DFT results

Ga4BP4Sb in R3m, pressurized to 3 GPa by rev-vdW-DF2 -> density of states within about 0.2 eV of the Fermi level 0.117 states/eV per atom
GaMn5 in Cmmm by DFT (PBEsol) -> net magnetic moment 0.57 μB per atom
Bi2In3 in P-3m1 by HSE03 -> volume 32.8 Å³ per atom
MgCd2HgS4 in I-42m, +0.5% biaxial strain in the (001) plane by mBEEF -> volume 25.1 Å³ per atom